Calculated properties

Crystal & Space group & Case & Method & Remark & ΔE_f [eV per atom] & expt. \\
\hline
TaSi2C3 & Cm, #8 & - & PET-OMat-S (machine-learned potential) & - & 0.54 & - \\
SnP & P-3m1, #164 & - & GGA-PBEsol & - & -0.02 & - \\
LiAg7O4 & C2/m & - & AM05 & doubtful: it includes the strain energy of another functional's geometry & -0.23 & - \\
GeSi4C5 & I-4m2, #119 & - & GGA-PBEsol & - & -0.13 & - \\
FeCu2OF5 & P31, #144 & - & PBE+U & - & -1.91 & - \\
Ta4Mn2K2O13 & C2/m, #12 & - & PBE+U & - & -2.99 & - \\
Hf3VC2N2 & R3m & - & optB86b-vdW & doubtful: it includes the strain energy of another functional's geometry & -1.35 & - \\
In2PSb & R3m, #160 & - & optB86b-vdW & doubtful: it includes the strain energy of another functional's geometry & -0.06 & - \\
AlIn2Te2S2 & P3m1, #156 & - & PBE+D3(BJ) & - & -0.42 & - \\
Mg2Ni & I4/mcm & - & MACE-MPA-0 (machine-learned potential) & - & -0.17 & Mg2Ni (P6222): formation enthalpy = -0.179 eV/atom \\
ReWS4 & - & two-dimensional structure & r²SCAN & - & -0.60 & - \\
HfPb4O6 & R-3c, #167 & - & GGA-PBE & - & -1.57 & - \\